r2SCAN meta-GGA predicts that ScYB<sub>2</sub>S<sub>6</sub> (R-3, #148) has a density ρ of 2.803 g/cm^3, a mean nearest-neighbour (NN) spacing of 1.987 Å, a lattice parameter a of 6.068 Å, a c-axis lattice parameter of 19.39 Å and a mean distance between the yttrium site and the 6 closest atoms of 2.759 Å.